Simulation summary

| formula | symmetry | functional | result |
|---|---|---|---|
| ZnN4H8Cl2 | C2/m | r²SCAN+rVV10 | bulk modulus B 33 GPa |
| Be6O8Si | P-42m | fully quasi-harmonic phonons in HSE06 (with r²SCAN's k-mesh correction) | mean linear thermal expansivity at room temperature from fully quasi-harmonic HSE06 phonons 4.6 ×10⁻⁶ K⁻¹ |